amorphous In2O3, O atom (bonded to 3 In; 3.11 Å from the defect) at interstitial H (charge +1; as a hydroxyl; nearest metals In at 2.7 Å, In at 2.8 Å, In at 3.1 Å, In at 3.2 Å and In at 3.2 Å) by HSE06 on r2SCAN geometries (remark: such values missed their lab check; a learned potential made the glass; includes a lasting rearrangement of the glass) → quadrupole coupling C_Q of ¹⁷O 4.52 MHz
a-InGaO (In:Ga = 1:1), O atom (bonded to 3 In and 1 Ga; 3.36 Å from the defect) at interstitial H (charge +1; as a hydroxyl; nearest metals In at 2.6 Å, In at 2.7 Å, In at 2.7 Å, In at 3.0 Å and Ga at 3.0 Å) by r²SCAN (remark: such values missed their lab check; a learned potential made the glass; includes a lasting rearrangement of the glass) → quadrupole coupling C_Q of ¹⁷O 3.30 MHz, field-gradient asymmetry η 0.43
amorphous In-Ga-Zn-O (In:Ga:Zn = 4:1:1), O atom (bonded to 2 In and 1 Ga at 1.83 to 2.15 Å), defect-free, quenched sample 4 by LAK on r2SCAN geometries (remark: such values missed their lab check; a learned potential made the glass) → quadrupole coupling C_Q of ¹⁷O 4.58 MHz
amorphous InGaZnO$_{4}$ cooled from the melt at 3 K/ps, O atom (bonded to 1 In, 2 Ga and 1 Zn at 1.82 to 2.40 Å), defect-free, quenched sample 2 by r²SCAN (remark: such values missed their lab check; a learned potential made the glass) → quadrupole coupling C_Q of ¹⁷O 3.70 MHz, field-gradient asymmetry η 0.48
amorphous In-Ga-Zn-O (In:Ga:Zn = 5:1:3), O atom (of a hydroxyl; neighbours Zn at 1.91 Å (which has 4 O), Zn at 1.97 Å (4 O), Zn at 2.12 Å (5 O); H at 1.007 Å; 1.01 Å from the defect) at interstitial H (charge -1; as a hydroxyl; nearest metals Zn at 2.5 Å, Zn at 2.6 Å, Zn at 2.6 Å, In at 2.9 Å and In at 2.9 Å) by HSE06 on r2SCAN geometries (remark: such values missed their lab check; a learned potential made the glass; metals trap two of the electrons, and in HSE06 such forms are almost never as stable as charge +1; includes a lasting rearrangement of the glass) → quadrupole coupling C_Q of ¹⁷O -4.25 MHz, field-gradient asymmetry η 0.39
amorphous In-Ga-Zn-O (In:Ga:Zn = 1:4:1), O atom (bonded to 1 In and 2 Ga at 1.83 to 2.25 Å), defect-free, quenched sample 1 by r2SCAN with semicore states (remark: such values missed their lab check; a learned potential made the glass) → quadrupole coupling C_Q of ¹⁷O 5.29 MHz
amorphous In-Ga-Zn-O (In:Ga:Zn = 3:2:1), O atom (bonded to 2 In and 1 Ga; 2.47 Å from the defect) at an O vacancy (charge +2; the missing O was bonded to 3 In and 1 Ga; nearest metals In at 2.1 Å, In at 2.5 Å, In at 2.5 Å, Ga at 2.8 Å and Ga at 3.7 Å) by HSE06 on r2SCAN geometries (remark: such values missed their lab check; a learned potential made the glass) → quadrupole coupling C_Q of ¹⁷O 6.08 MHz
amorphous In-Ga-Zn oxide (In:Ga:Zn = 3:1:1), O atom (bonded to 1 In, 1 Ga and 1 Zn; 3.38 Å from the defect) at an O vacancy (charge 0; the missing O was bonded to 1 In and 3 Zn; nearest metals In at 1.2 Å, Zn at 2.0 Å, Zn at 2.4 Å, Zn at 2.8 Å and Zn at 3.3 Å) by r²SCAN (remark: such values missed their lab check; a learned potential made the glass) → quadrupole coupling C_Q of ¹⁷O 4.43 MHz, field-gradient asymmetry η 0.63